Formula & Space group & System & Functional & Remark & Result \\
\hline
2H-WSSe & - & under biaxial strain of +2% in the (0001) plane, other dimensions fixed & r2SCAN & doubtful & m$_e$* 0.54 m_e \\
ZrTi$_2$VO$_8$ & Cm, no. 8 & - & PBEsol & - & formation energy from the elements -3.0 eV per atom \\
W3MoO12 & P4 & -3% uniaxial strain along [001] & SevenNet-l3i5 (machine-learned potential) & - & E$_{strained}$ − E$_{unstrained}$ 9.288 meV/atom; uniaxial stress σ (positive in tension) -7.815 GPa \\
Mo$_6$CaS$_8$ & R$\bar{3}$, no. 148 & -1.6% axial strain in the [0001] direction & PBEsol & - & V/N 18 Å3/atom \\
Pt$_3$SSe$_3$Te$_2$ & P3m1, no. 156 & biaxially strained by +1.5% in the (0001) plane & PBE+D3(BJ) & - & E$_{strained}$ − E$_{unstrained}$ 4.898 meV/atom; mean in-plane normal stress in the tension-positive convention 2.530 GPa \\
TaVC$_2$ & P4/mmm, no. 123 & - & PBEsol & - & D(E) averaged from about 0.2 eV below to about 0.2 eV above E$_F$ 0.489 states/eV per atom; Fermi-surface average of v$_F$ 5.306 10⁵ m/s; Hill shear modulus 226.6 GPa; polycrystalline Young's modulus (Hill) 552.7 GPa; C11 622.7 GPa; C12 244.8 GPa \\
In8 S1 Se1 Te6 & Cmm2 & at 2 GPa & PBE & - & V/N 30 Å3/atom \\
ZrSiN$_2$ & Pmmn, no. 59 & - & PBE & - & D(E) averaged from about 0.2 eV below to about 0.2 eV above E$_F$ 0.224 states/eV per atom \\
ordered W$_{0.5}$Mo$_{0.5}$S$_2$ & - & 2D sheet & GFN1-xTB (tight binding) & - & computed lowest direct band-gap energy E$_{dir}$ 1.756 eV \\
Ti$_4$Co$_5$Ni & P4/mmm, no. 123 & biaxially strained by +1% in the (110) plane & r2SCAN & doubtful & E$_{strained}$ − E$_{unstrained}$ 2.401 meV/atom; mean in-plane normal stress in the tension-positive convention 3.164 GPa \\
ferroelectric sodium nitrite & - & +1% axial strain in the [010] direction & PBE & - & distance from nitrogen to the furthest atom in its first coordination sphere 1.273 Å; average Poisson strain -0.310 % \\
Fe$_2$Co$_3$Ni$_3$ & Pmmm, no. 47 & biaxially strained by +1.5% in the (001) plane & PBEsol & - & a-axis lattice constant 3.527 Å; lattice constant b 3.563 Å; lattice parameter c 6.791 Å; calculated density 9.040 g/cm³; mean distance to the closest neighbouring atom 2.443 Å; shortest Fe–X distance (X in the first shell) 2.441 Å \\
TaSiC$_2$ & P3m1, no. 156 & - & PET-MAD-S 1.6 (machine-learned potential) & - & frequency of the lowest Γ-point optical mode (negative values denote imaginary frequencies) 84.19 cm-1 \\
bismuth sulphide (Bi$_2$S$_3$) & - & 2D sheet & SCAN & - & ionization energy 6.2 eV \\
Ga2B3N3P2 & Cm & at 5 GPa & HSE06@PBE & - & computed energy gap 1.9 eV \\
KVW2O8 & Imma & - & PBE+U & - & formation energy from the elements -2.3 eV per atom \\